Calculated properties

Compound & Space group & Case & Theory & Remark & Result \\
\hline
AlSiTe$_{3}$ & P$\bar{3}$1m, #162 & - & rVV10 & - & volume per atom 29.9 Å3/atom \\
Sr$_{3}$SSe$_{2}$ & P$\bar{3}$m1, #164 & under 1 GPa pressure & DFT (PBEsol) & - & calculated min. direct gap 2.568 eV \\
InZnGe$_{3}$ & Cm, #8 & - & r2SCAN meta-GGA & - & K$_{0}$ 61 GPa \\
TiLa$_{2}$CaO$_{6}$ & R3, #146 & fixed CaLa$_{2}$HfO$_{6}$ cell & EV93 & - & ε$_{∞}$ (isotropic average) 4.694; long-wavelength index of refraction (isotropic average) 2.167; double refraction (n$_{e}$ − n$_{o}$) -0.077 \\
TlAuI2 & C2/m & -0.5% uniaxial strain along [001] & DFT (PBEsol) & - & volume per atom 38.9 Å3/atom \\
CdNa$_{2}$S$_{2}$ & P3m1, #156 & - & r2SCAN meta-GGA & - & formation energy from the elements -1.08 eV per atom \\
Rb2TeCl4I2 & I4/mmm & at 4.5 GPa & r2SCAN meta-GGA & - & lowest optical phonon frequency at Γ (imaginary shown as negative) -49.15 cm⁻¹; ε$_{∞}$ (isotropic average) 4.655; long-wavelength index of refraction (isotropic average) 2.158; double refraction (n$_{e}$ − n$_{o}$) 0.365 \\
Ta2V3Ge & R-3m & - & MACE-MPA-0 (machine-learned potential) & - & K$_{0}$ 184 GPa \\
Mg3MoO6 & R3 & - & DFT (PBEsol) & - & lowest optical phonon frequency at Γ (imaginary shown as negative) 195.9 cm⁻¹; ε$_{∞}$ (isotropic average) 4.670; long-wavelength index of refraction (isotropic average) 2.161; double refraction (n$_{e}$ − n$_{o}$) -0.020 \\
ordered In$_{0.25}$Ga$_{0.75}$As$_{0.5}$Sb$_{0.5}$ & Amm2, #38 & under 6 GPa pressure & r2SCAN meta-GGA & without LO-TO splitting & top zone-centre optical mode 261 cm⁻¹ \\
Na$_{2}$KSb & Fm$\bar{3}$m, #225 & - & DFT (PBEsol) & - & volume per atom 28.2 Å3/atom \\
AuBa$_{4}$ & Pm$\bar{3}$m, #221 & - & r2SCAN meta-GGA & - & lowest optical phonon frequency at Γ (imaginary shown as negative) 35.02 cm⁻¹ \\
BeBa$_{2}$N$_{2}$ & I4/mmm, #139 & [100] axis strained uniaxially by -0.75% & DD-RSH-CAM+SOC & - & calculated band gap 2.05 eV \\
ZnAg$_{2}$Au & P4/mmm, #123 & - & PET-OMAD-S (machine-learned potential) & - & formation energy from the elements -0.11 eV per atom \\
AlIn$_{2}$Ir$_{3}$ & P4/mmm, #123 & +3.6% isotropic strain within the (001) plane & r2SCAN meta-GGA & without LO-TO splitting & top zone-centre optical mode 346 cm⁻¹ \\
PdPtRhTa & I$\bar{4}$m2, #119 & - & DFT (PBEsol) & - & mean ρ$_{0}$ × λ over crystal directions 11.27 10⁻¹⁶ Ω m²; resistivity–mean free path product in the basal plane 12.47 10⁻¹⁶ Ω m²; product of resistivity and electron mean free path along the c direction 9.452 10⁻¹⁶ Ω m²; isotropic Poisson ratio (VRH) 0.309; longitudinal wave velocity of the polycrystalline aggregate 5.147 km s⁻¹; isotropic aggregate V$_{S}$ 2.704 km s⁻¹ \\
InAu$_{2}$Pd & P4/mmm, #123 & - & optB86b-vdW & - & calculated band gap 0.00 eV \\
Ca3BrCl5 & Amm2 & - & PET-OMat-S (machine-learned potential) & - & lowest optical phonon frequency at Γ (imaginary shown as negative) 54.47 cm⁻¹ \\
ZnCuPdLa & R3m, #160 & -2.4% isotropic strain within the (11$\bar{2}$0) plane & DFT (PBEsol) & - & calculated band gap 0.00 eV \\
GaTlLi$_{2}$Se$_{4}$ & I$\bar{4}$, #82 & - & SOGGA & - & harmonic mean of the directional hole effective masses 0.491 m_e \\
AlNiCrTi & F$\bar{4}$3m, #216 & - & DFT (PBEsol) & - & volume per atom 12.8 Å3/atom \\
Ba$_2$Ac$_2$O$_4$IBr & No. 38 & - & DFT (PBEsol) & - & volume per atom 25.4 Å3/atom \\
Ag$_{4}$Ru & R$\bar{3}$m, #166 & - & MACE-MPA-0 (machine-learned potential) & - & G$_{Hill}$ 36.53 GPa; Hill-averaged Young's modulus 98.47 GPa; C$_{11}$ 188.9 GPa; C$_{12}$ 93.75 GPa; C$_{13}$ 60.67 GPa; C$_{33}$ 169.4 GPa \\
Bi$_{3}$Ba$_{6}$IBr$_{2}$ & C2/m, #12 & - & AM05 & doubtful & electron effective mass 0.41 m_e \\